DFT results

- α-cristobalite SiO$_{2}$(101) at a hydroxyl coverage of 4.9 nm⁻² (one OH per silanol Si), reaction OH* + tBuOH → OtBu* + H2O (surface group's replacement), 1.63 nm² cell: r²SCAN+rVV10 Si–O interatomic distance for the new bond in the product structure 1.61 angstrom
- OH-terminated amorphous Al$_{2}$O$_{3}$ (7.2 OH/nm²), reaction O-H* + Si2Cl6 → O-Si(SiCl3)Cl2* + HCl (first ligand exchange; SiCl3 = trichlorosilyl), 1.11 nm² cell: r²SCAN+rVV10 (remark: one patch of a glass that a learned potential made; other bonds change too) interatomic distance of the newly created Si-O bond in the reaction product 1.57 angstrom